Calculated properties

Task: estimate the ωB97X-D3(BJ) result for gaseous TaF4(OtBu)⁻ (doublet, anion of: (tert-butoxo)tetrafluorotantalum).
Answer: highest Hirshfeld-partitioned spin population at a single F center 0.05 and Hirshfeld α − β electron population of the tBuO ligand 0.07

Task: estimate the binary-encounter-Bethe (BEB) theory on Hartree-Fock orbitals with an ωB97M-V threshold result for gaseous Al(NEtMe2) (name: (ethyldimethylamine)aluminium) (remark: not checked against measurements).
Answer: maximum total electron-impact ionization cross section 18.2 Å² and electron energy at the ionization cross section maximum 60 eV